r2SCAN+rVV10 gives Zr-Si-La-O glass (cation ratio Zr:Si:La = 52:33:15) (remark: a learned potential made the glass) a volumetric mass density of 4.720 g/cm3, an elastic modulus (E) of 107 GPa, an average cation coordination number of 5.81, an average bond distance of 2.101 angstrom and a formation energy of -3.46 eV per atom.
r2SCAN with HSE06's shift predicts that Si-B-Al-O glass (cation ratio Si:B:Al = 58:32:10) (remark: a learned potential made the glass) has a computed optical band gap Eg from the Tauc plot of 7.63 eV and an index of refraction at 633 nm of 1.472.
DFT-HSE06 predicts that Si23Al11.1Y5.6O38.6N21.7 glass (remark: a learned potential made the glass) has a computed bandgap with tail states of 4.66 eV.
r2SCAN+rVV10 gives Si-La-Zr-O glass (cation ratio Si:La:Zr = 70:25:5) (remark: a learned potential made the glass) a volumetric mass density of 3.617 g/cm3, an elastic modulus (E) of 69.7 GPa, an average cation coordination number of 4.83, an average bond distance of 1.977 angstrom and a formation energy of -3.21 eV per atom.
r2SCAN+rVV10 predicts that (In0.64Al0.2Ga0.16)2O3 glass (remark: a learned potential made the glass) has a volumetric mass density of 5.932 g/cm3, an elastic modulus (E) of 108 GPa, an average cation coordination number of 5.20, an average bond distance of 2.052 angstrom and a formation energy of -2.09 eV per atom.
a learned potential predicts that silicon-arsenic-sulfur glass (13 at.% Si, 8 at.% As and 79 at.% S) has a volumetric mass density of 2.016 g/cm3, a total atomic number density of 34.72 atoms/nm³ and an average number of nearest neighbors per atom of 2.346.
r2SCAN with HSE06's shift predicts that Hf23.6La9.5Zr5O42.7N19.2 glass (remark: a learned potential made the glass) has a computed optical band gap Eg from the Tauc plot of 3.53 eV and an index of refraction at 633 nm of 2.316.
DFT-r2SCAN predicts that amorphous Ta73Ti27 oxide (remark: a learned potential made the glass) has a static dielectric constant of 21.5.
r2SCAN with HSE06's shift predicts that Si-Li-O glass (cation ratio Si:Li = 67:33) (remark: a learned potential made the glass) has a computed optical band gap Eg from the Tauc plot of 6.81 eV and an index of refraction at 633 nm of 1.517.
r2SCAN with HSE06's shift predicts that germanium-arsenic-selenium glass (31 at.% Ge, 38 at.% As and 31 at.% Se) (remark: a learned potential made the glass) has an index of refraction at 1550 nm of 3.808.
r2SCAN with HSE06's shift predicts that amorphous Sn52In48 oxide (remark: a learned potential made the glass) has an index of refraction at 633 nm of 2.105.
r2SCAN+rVV10 predicts that amorphous Hf83Ba17 oxide (remark: a learned potential made the glass) has a volumetric mass density of 8.568 g/cm3, an elastic modulus (E) of 116 GPa, an average cation coordination number of 6.51, an average bond distance of 2.247 angstrom and a formation energy of -3.67 eV per atom.
r2SCAN+rVV10 predicts that Si14.6Al12.4Mg10.2B7.1O29.5N26.2 glass (remark: a learned potential made the glass) has an average bond distance of 1.817 angstrom and a formation energy of -2.07 eV per atom.
DFT-r2SCAN predicts that Al-Hf-O glass (cation ratio Al:Hf = 63:37) (remark: a learned potential made the glass) has a static dielectric constant of 11.5.
r2SCAN with HSE06's shift predicts that amorphous Al78Hf22 oxide (remark: a learned potential made the glass) has a computed optical band gap Eg from the Tauc plot of 5.88 eV and an index of refraction at 633 nm of 1.789.
r2SCAN with HSE06's shift predicts that Hf-doped ZnO glass (23 cation % Hf) (remark: a learned potential made the glass) has an index of refraction at 633 nm of 2.012.